DFT results

tetragonal ordered Cd0.5Zn0.5Se (P-4m2), biaxially strained by +2% in the (001) plane, cell otherwise fixed
functional: PBEsol
remark: doubtful
ε(0): 13

triclinic YLu5WO12 (P1)
functional: r2SCAN
ε(0): 23

triclinic KSnSe3 (P-1)
functional: PBEsol
remark: doubtful
ε(0): 14

monoclinic BaHOAt (C2/m)
functional: PBEsol
ε(0): 8

monoclinic BeZn5S4Te2 (Cm)
functional: r2SCAN
ε(0): 10

orthorhombic LaGaO3 (Pnma)
functional: PBEsol
ε(0): 27
expt.: static permittivity = 25 (orthorhombic, at 1 MHz)

ZnCdSSe (Cm), +0.5% biaxial strain in the (001) plane
functional: r2SCAN
ε(0): 9

monoclinic SrIn2I4 (C2/m)
functional: PBEsol
ε(0): 14

monoclinic NaLi5O6 (Cm)
functional: r2SCAN
ε(0): 10

rhombohedral BaTiO3, -0.8% biaxial strain parallel to (11-20)
functional: PBEsol
ε(0): 76
expt.: unstrained BaTiO3 (trigonal perovskite, R3m): static permittivity = 500 (173 to 203 K, approximate, below 100 MHz)

trigonal Ca2ZnO3 (P-3m1)
functional: PBEsol
ε(0): 23

Al2STe2 (I41md)
functional: PBEsol
ε(0): 8

RbMgH2F (P4/mmm)
functional: PBEsol
ε(0): 8

monoclinic LaNbO4 (P2/c)
functional: r2SCAN+D3(BJ)-ATM
ε(0): 17
expt.: LaNbO4 (C2/c): static permittivity = 19.3 (microwave dielectric ceramic)

cubic TiIrBi (F-43m)
functional: PBEsol
remark: doubtful
ε(0): 30

triclinic MgSc2Se2Te2 (P1)
functional: r2SCAN
ε(0): 8